| compound | space group | system | method | result |
|---|---|---|---|---|
| zinc-blende CdTe | F-43m | Ga on Cd's site next to Ga on Cd's site | HSE06 | metastable transition level above valence band (+2/+1) 1.33 eV; metastable transition level below conduction band (+2/+1) 0.18 eV; metastable transition level above valence band (+1/0) 1.34 eV; metastable transition level below conduction band (+1/0) 0.18 eV |
| ferroelectric orthorhombic hafnium oxide | - | Hf-site La next to Hf-site Mg (La_Hf–Mg_Hf) | r2SCAN | metastable transition level above valence band (-1/-2) 0.92 eV; metastable transition level above valence band (-2/-3) 0.90 eV |